We ran r²SCAN on TlSe-type KInS2 and found that its phonon free energy Fph(50 K) is 31 meV/atom, its phonon free energy Fph(100 K) is 26 meV/atom, its phonon free energy Fph(200 K) is 5 meV/atom, its phonon free energy Fph(298 K) is -26 meV/atom, its phonon free energy Fph(600 K) is -165 meV/atom and its phonon free energy Fph(1000 K) is -409 meV/atom.
We ran r²SCAN+rVV10 on monoclinic Ag2CdSiTe3S (space group Cm) and found that its phonon free energy Fph(50 K) is 25 meV/atom, its phonon free energy Fph(100 K) is 17 meV/atom, its phonon free energy Fph(200 K) is -11 meV/atom, its phonon free energy Fph(298 K) is -51 meV/atom, its phonon free energy Fph(600 K) is -214 meV/atom and its phonon free energy Fph(1000 K) is -490 meV/atom.
We ran r²SCAN on orthorhombic RbNa2BO3 (space group Pmmn) and found that its phonon free energy Fph(50 K) is 71 meV/atom, its phonon free energy Fph(100 K) is 69 meV/atom, its phonon free energy Fph(200 K) is 56 meV/atom, its phonon free energy Fph(298 K) is 36 meV/atom, its phonon free energy Fph(600 K) is -61 meV/atom and its phonon free energy Fph(1000 K) is -245 meV/atom.
We ran r²SCAN on orthorhombic La2SnS5 (space group Pbam) and found that its phonon free energy Fph(50 K) is 33 meV/atom, its phonon free energy Fph(100 K) is 30 meV/atom, its phonon free energy Fph(200 K) is 12 meV/atom, its phonon free energy Fph(298 K) is -17 meV/atom, its phonon free energy Fph(600 K) is -146 meV/atom and its phonon free energy Fph(1000 K) is -377 meV/atom.
When tetragonal Ca2MgF6 (space group P42/mnm) is calculated with r²SCAN, the phonon free energy Fph(50 K) is 50 meV/atom, the phonon free energy Fph(100 K) is 48 meV/atom, the phonon free energy Fph(200 K) is 37 meV/atom, the phonon free energy Fph(298 K) is 16 meV/atom, the phonon free energy Fph(600 K) is -85 meV/atom and the phonon free energy Fph(1000 K) is -277 meV/atom.
We ran r²SCAN on double perovskite LiSm2OsO6 and found that its phonon free energy Fph(50 K) is 62 meV/atom, its phonon free energy Fph(100 K) is 61 meV/atom, its phonon free energy Fph(200 K) is 51 meV/atom, its phonon free energy Fph(298 K) is 33 meV/atom, its phonon free energy Fph(600 K) is -58 meV/atom and its phonon free energy Fph(1000 K) is -234 meV/atom.
We ran r²SCAN on RuO2F (space group Pnna) and found that its phonon free energy Fph(50 K) is 68 meV/atom, its phonon free energy Fph(100 K) is 66 meV/atom, its phonon free energy Fph(200 K) is 57 meV/atom, its phonon free energy Fph(298 K) is 41 meV/atom, its phonon free energy Fph(600 K) is -45 meV/atom and its phonon free energy Fph(1000 K) is -214 meV/atom.
We ran r²SCAN on InPO4 (space group Pnma) and found that its phonon free energy Fph(50 K) is 89 meV/atom, its phonon free energy Fph(100 K) is 87 meV/atom, its phonon free energy Fph(200 K) is 79 meV/atom, its phonon free energy Fph(298 K) is 65 meV/atom, its phonon free energy Fph(600 K) is -12 meV/atom and its phonon free energy Fph(1000 K) is -165 meV/atom.